Calculated properties

At the r2SCAN level, a substitutional Cu impurity at the Zn site (Cu_Zn) in tetragonal AgZn2Ga (P4/mmm) (1 in 16) (remark: doubtful: the k-mesh, or the interpolation on it, may be too coarse) shows a density of states within about 0.4 eV of the Fermi energy of 0.246 states/eV per atom.